{"formula": "Ge7Se6Te", "sg": "C2/m", "xc": "GGA-PBEsol", "calculated band gap [eV]": 0.0}
{"formula": "HfZrNi₂Sn₂", "sg": "R3m", "xc": "AM05", "calculated band gap [eV]": 0.4}
{"formula": "Pt₂Co₂₁B₆", "sg": "Fm-3m", "xc": "GGA-PBEsol", "calculated band gap [eV]": 0.0}
{"formula": "TiPb₂TaO₆", "sg": "Fm-3m", "xc": "rSCAN", "calculated band gap [eV]": 0.0}
{"formula": "LiAg₂", "sg": "P-62m", "case": "uniaxial [1-100] strain of -3.6%", "xc": "DFT-LDA", "calculated band gap [eV]": 0.0}
{"formula": "ScTaB2", "sg": "Pmn21", "case": "-1.5% uniaxial strain along [010]", "xc": "GGA-PBEsol", "calculated band gap [eV]": 0.0}
{"formula": "lithium hydride", "sg": "Fm-3m", "case": "+1.8% [110]/[001] shear strain", "xc": "GGA-PBE", "calculated band gap [eV]": 3.0}
{"formula": "strontium titanate", "sg": "R3m", "xc": "GGA-PBEsol", "calculated band gap [eV]": 2.0, "experiment": "SrTiO3 (perovskite): band gap 3.2 eV (approximate value)"}
{"formula": "3C-silicon carbide", "case": "+1% (001) biaxial strain, out-of-plane dimension fixed", "xc": "GFN1-xTB (tight binding)", "calculated band gap [eV]": 1.9, "experiment": "unstrained SiC (3C, F-43m): band gap 2.2 eV (bulk)"}
{"formula": "hafnium diselenide", "case": "2D sheet", "xc": "GGA-PBE", "calculated band gap [eV]": 0.4}
{"formula": "CuPt-ordered GaAlAs₂", "sg": "R3m", "xc": "GW (G0W0@PBE)", "calculated band gap [eV]": 1.5}
{"formula": "cubic molybdenum hexafluoride", "xc": "HSE06 hybrid DFT", "calculated band gap [eV]": 6.0}
{"formula": "TaNbO5", "sg": "P1", "case": "P1 order with 67% unlike pairs", "xc": "HSE06 hybrid DFT", "remark": "doubtful: the cells may differ in a second way, such as a distortion that only some of them made, so their differences needn't come from the stated change", "calculated band gap [eV]": 3.8}
{"formula": "aluminum telluride", "sg": "P-3m1", "case": "uniaxial [11-20] strain of +2.4%", "xc": "DFT-LDA", "calculated band gap [eV]": 0.0, "experiment": "unstrained Al2Te3 (phase not stated): band gap 2.5 eV"}
{"formula": "CdHgZnS₃", "sg": "P3m1", "xc": "PBE+D3(BJ)", "calculated band gap [eV]": 0.6}
{"formula": "hexagonal La2O3", "sg": "P-3m1", "xc": "GW (G0W0@PBE)", "calculated band gap [eV]": 5.2, "experiment": "band gap 5.7 eV"}